Computed values

When Ge on Zr's site next to interstitial F in monoclinic ZrO2 in P21/c is calculated with hybrid DFT (HSE06) (remark: Ge_Zr–F_i(+2) can rearrange into a lower defect; Ge_Zr–F_i can rearrange into a lower defect; the host may rearrange around Ge_Zr–F_i(+2)), the metastable (+2/+1) CTL above the VBM is 0.43 eV and the metastable (+2/+1) CTL below the CBM is 4.78 eV. When V_Be in Cd4BeS5 in No. 82 is calculated with hybrid DFT (HSE06) (remark: further charges may be stable), the (+4/+2) CTL above the VBM is 0.12 eV, the (+4/+2) CTL below the CBM is 2.48 eV, the (+2/0) CTL above the VBM is 0.83 eV, the (+2/0) CTL below the CBM is 1.76 eV, the (0/−2) CTL above the VBM is 1.21 eV and the (0/−2) CTL below the CBM is 1.39 eV. We ran r²SCAN+rVV10 with HSE06 band edges on LiTlS in No. 129 (remark: only lower bounds) and found that its p-type doping limit above the VBM is -0.17 eV and its n-type doping limit below the CBM is -0.08 eV. When N_O in quartz-type boron arsenate (6c lattice site at (0.13, 0.72, 0.29) in reduced coordinates) is calculated with r²SCAN with HSE06 band edges, the unpaired electron number in the q = +1 state is 2, the unpaired electron number in the q = 0 state is 1 and the unpaired electron number in the q = -1 state is 0.00.